Computed values

We ran PBEsol on a freestanding sheet of Tl3Ga3Se2STe3 and found that its average nearest-neighbor distance ⟨dNN⟩ is 2.597 Å, its out-of-plane distance between the outermost atoms is 5.317 Å, its unit-cell edge length a is 6.938 Å and its average nearest-neighbor distance at the 4-coordinate Tl site is 2.778 Å. When a freestanding sheet of WNbTe4 (tungsten niobium telluride) is calculated with PBEsol, the average nearest-neighbor distance ⟨dNN⟩ is 2.735 Å, the out-of-plane distance between the outermost atoms is 3.840 Å, the unit-cell edge length a is 3.545 Å, the b-axis lattice constant is 6.143 Å and the average nearest-neighbor distance at the 6-coordinate W site is 2.734 Å. We ran PBE+D3(BJ) on monoclinic ordered HfS0.25Se1.75 (space group Cm, no. 8) (+2.4% biaxial strain in the (100) plane, other dimensions held) and found that its average nearest-neighbor distance ⟨dNN⟩ is 2.655 Å, its minimum distance from Se to its nearest neighbors is 2.683 Å and its maximum first-shell bond length around selenium is 2.703 Å. We ran PBE on trigonal ordered Sn0.375Si0.125Ge0.5 (space group P3m1, no. 156) (+1.5% biaxial strain in the (0001) plane, other dimensions held) and found that its average nearest-neighbor distance ⟨dNN⟩ is 2.609 Å, its minimum distance from Sn to its nearest neighbors is 2.630 Å and its maximum first-shell bond length around tin is 2.726 Å. When ZrTi2VSi4 (space group Pmmm) (+3% shear strain between [100] and [010]) is calculated with PBEsol, the average nearest-neighbor distance ⟨dNN⟩ is 2.570 Å, the minimum distance from Ti to its nearest neighbors is 2.525 Å and the maximum first-shell bond length around titanium is 2.942 Å. We ran PBEsol on rhombohedral ordered Sn0.5Si0.5C (space group R3m, no. 160) (on the lattice of PbSiC2) and found that its average nearest-neighbor distance ⟨dNN⟩ is 1.993 Å and its average nearest-neighbor distance at the 4-coordinate Sn site is 2.172 Å. We ran PBE on goethite (HFeO2) (space group Pnma, no. 62) (+1.5% biaxial strain in the (001) plane, other dimensions held) (remark: not the ground state) and found that its average nearest-neighbor distance ⟨dNN⟩ is 1.428 Å, its minimum distance from O to its nearest neighbors is 1.003 Å and its maximum first-shell bond length around oxygen is 1.993 Å. We ran PBEsol on orthorhombic ordered W0.5Mo0.5O3 (space group Amm2, no. 38) (remark: doubtful) and found that its average nearest-neighbor distance ⟨dNN⟩ is 1.796 Å, its minimum distance from W to its nearest neighbors is 1.793 Å and its maximum first-shell bond length around tungsten is 2.101 Å. When monoclinic Cu2ScAlO4 (copper scandium aluminum oxide) (space group C2/m, no. 12) (on the lattice of Cu2InAlO4) is calculated with PBE, the average nearest-neighbor distance ⟨dNN⟩ is 1.925 Å and the average nearest-neighbor distance at the 6-coordinate Sc site is 2.144 Å. When HfO2 (space group P3121) (+1.5% shear strain between [11-20] and [1-100]) is calculated with PBEsol, the average nearest-neighbor distance ⟨dNN⟩ is 1.935 Å, the minimum distance from O to its nearest neighbors is 1.934 Å and the maximum first-shell bond length around oxygen is 1.938 Å. When a sheet of AlPN2 (+1.6% biaxial strain in its plane) is calculated with PBE, the average nearest-neighbor distance ⟨dNN⟩ is 1.740 Å, the out-of-plane distance between the outermost atoms is 3.525 Å, the minimum distance from P to its nearest neighbors is 1.659 Å and the maximum first-shell bond length around phosphorus is 1.797 Å. When tetragonal CdSnO2 (cadmium tin oxide) (space group I4mm, no. 107) (on the lattice of ZnSnO2) is calculated with PBE, the average nearest-neighbor distance ⟨dNN⟩ is 2.124 Å and the average nearest-neighbor distance at the 4-coordinate Cd site is 2.219 Å. We ran PBEsol on monoclinic ScInAlN3 (scandium indium aluminum nitride) (space group Cm, no. 8) (-3.6% biaxial strain in the (001) plane, other dimensions held) and found that its average nearest-neighbor distance ⟨dNN⟩ is 2.065 Å, its minimum distance from N to its nearest neighbors is 1.984 Å and its maximum first-shell bond length around nitrogen is 2.319 Å. When Mn2Fe2PtNi5 (space group P4mm) (+1% uniaxial strain along [001], other dimensions held) is calculated with PBE, the average nearest-neighbor distance ⟨dNN⟩ is 2.543 Å, the minimum distance from Pt to its nearest neighbors is 2.655 Å and the maximum first-shell bond length around platinum is 2.677 Å. When rhombohedral ordered LiTa0.5Nb0.5O3 (space group R3, no. 146) (+2% biaxial strain in the (0001) plane, other dimensions held) is calculated with PBEsol, the average nearest-neighbor distance ⟨dNN⟩ is 1.951 Å, the minimum distance from Li to its nearest neighbors is 2.113 Å and the maximum first-shell bond length around lithium is 2.303 Å. When B2 AuLu is calculated with PBEsol, the average nearest-neighbor distance ⟨dNN⟩ is 3.004 Å, the unit-cell edge length a is 3.469 Å and the average nearest-neighbor distance at the 8-coordinate Lu site is 3.004 Å. Measurements on AuLu (Pm-3m) find a = 3.495 Å (CsCl type, 298 K). When trigonal ordered GaP0.5As0.5 (space group P3m1, no. 156) (+2.4% biaxial strain in the (0001) plane, other dimensions held) is calculated with PBEsol, the average nearest-neighbor distance ⟨dNN⟩ is 2.413 Å, the minimum distance from Ga to its nearest neighbors is 2.383 Å and the maximum first-shell bond length around gallium is 2.475 Å. We ran PBEsol on tetragonal ordered Hf0.5Ti0.5O2 (space group I-4m2, no. 119) (+2.4% biaxial strain in the (001) plane, other dimensions held) and found that its average nearest-neighbor distance ⟨dNN⟩ is 2.005 Å, its minimum distance from Hf to its nearest neighbors is 2.055 Å and its maximum first-shell bond length around hafnium is 2.129 Å. When orthorhombic MgPdZn intermetallic (space group Imma, no. 74) (on the lattice of MgNiZn) is calculated with PBEsol, the average nearest-neighbor distance ⟨dNN⟩ is 2.565 Å and the average nearest-neighbor distance at the 12-coordinate Pd site is 2.673 Å. When hexagonal Hf2NbMoN4 (hafnium niobium molybdenum nitride) (space group P-6m2, no. 187) (+1% biaxial strain in the (0001) plane, other dimensions held) is calculated with PBEsol, the average nearest-neighbor distance ⟨dNN⟩ is 2.209 Å, the minimum distance from Nb to its nearest neighbors is 2.204 Å and the maximum first-shell bond length around niobium is 2.204 Å. We ran PBEsol on orthorhombic Cs3Cl2Br (space group Immm, no. 71) (-3.6% uniaxial strain along [100], other dimensions held) and found that its average nearest-neighbor distance ⟨dNN⟩ is 3.406 Å, its minimum distance from Br to its nearest neighbors is 3.508 Å and its maximum first-shell bond length around bromine is 3.515 Å. When cubic Eu3Pt4In4 intermetallic (space group I-43m, no. 217) (on the lattice of Eu3Ni4In4) is calculated with PBEsol, the average nearest-neighbor distance ⟨dNN⟩ is 2.610 Å and the average nearest-neighbor distance at the 7-coordinate Pt site is 2.623 Å. When hexagonal NbSn3Se8 (niobium tin selenide) (space group P-6m2, no. 187) (+2.4% uniaxial strain along [11-20], other dimensions held) is calculated with PBE+D3(BJ), the average nearest-neighbor distance ⟨dNN⟩ is 2.672 Å, the minimum distance from Se to its nearest neighbors is 2.591 Å and the maximum first-shell bond length around selenium is 2.905 Å. When tetragonal ordered Sn1.5Ge0.5C (space group I-4m2, no. 119) (+2% uniaxial strain along [110], other dimensions held) is calculated with PBEsol, the average nearest-neighbor distance ⟨dNN⟩ is 2.302 Å, the minimum distance from C to its nearest neighbors is 2.243 Å and the maximum first-shell bond length around carbon is 2.265 Å. When triclinic YTaBr2Cl6 (space group P1, no. 1) (+1% uniaxial strain along [001], other dimensions held) is calculated with PBE+D3(BJ), the average nearest-neighbor distance ⟨dNN⟩ is 2.421 Å, the minimum distance from Br to its nearest neighbors is 2.530 Å and the maximum first-shell bond length around bromine is 2.610 Å. We ran PBE on a freestanding sheet of Mg2SnBr6 (magnesium tin bromide) (+1.5% biaxial strain in its plane) and found that its average nearest-neighbor distance ⟨dNN⟩ is 2.744 Å, its out-of-plane distance between the outermost atoms is 3.198 Å, its minimum distance from Br to its nearest neighbors is 2.691 Å and its maximum first-shell bond length around bromine is 3.037 Å. We ran PBE on monoclinic ordered Na0.5Li0.5C (space group C2/c, no. 15) (+1.5% biaxial strain in the (001) plane, other dimensions held) and found that its average nearest-neighbor distance ⟨dNN⟩ is 1.835 Å, its minimum distance from Li to its nearest neighbors is 2.227 Å and its maximum first-shell bond length around lithium is 2.425 Å. We ran r2SCAN on orthorhombic AuTe2I (space group Pmma, no. 51) (+3% shear strain between [010] and [100]) and found that its average nearest-neighbor distance ⟨dNN⟩ is 2.887 Å, its minimum distance from Au to its nearest neighbors is 2.707 Å and its maximum first-shell bond length around gold is 2.718 Å. We ran PBEsol on orthorhombic Y2O3 (yttrium oxide) (space group Pbcn, no. 60) (on the lattice of In2O3) and found that its average nearest-neighbor distance ⟨dNN⟩ is 2.150 Å and its average nearest-neighbor distance at the 6-coordinate Y site is 2.201 Å. When orthorhombic AsGaS2Te (space group Imm2, no. 44) (on the lattice of SbGaS2Te) is calculated with r2SCAN, the average nearest-neighbor distance ⟨dNN⟩ is 2.374 Å and the average nearest-neighbor distance at the 4-coordinate As site is 2.625 Å. When rhombohedral TaCo3 intermetallic (space group R-3m, no. 166) (+4.5% uniaxial strain along [0001], other dimensions held) is calculated with PBE, the average nearest-neighbor distance ⟨dNN⟩ is 2.513 Å, the minimum distance from Co to its nearest neighbors is 2.447 Å and the maximum first-shell bond length around cobalt is 2.707 Å. When trigonal Ge3Sn2C3 (space group P3m1, no. 156) (+3.6% uniaxial strain along [0001], other dimensions held) is calculated with rev-vdW-DF2, the average nearest-neighbor distance ⟨dNN⟩ is 2.071 Å, the minimum distance from Sn to its nearest neighbors is 2.224 Å and the maximum first-shell bond length around tin is 3.003 Å.